Li incorporated on the Ga sublattice adjacent to a Li interstitial defect (Li(Ga)–Liᵢ) in GaN (charge q = +1, electron spin 1, symmetry ≈ Cs) was studied in PBEsol on HSE06 geometries, where its combined contribution of all gallium atoms to the net spin magnetisation equals 0.00 electrons, its combined contribution of all lithium atoms to the net spin magnetisation equals 0.04 electrons and its combined contribution of all nitrogen atoms to the net spin magnetisation equals 1.96 electrons.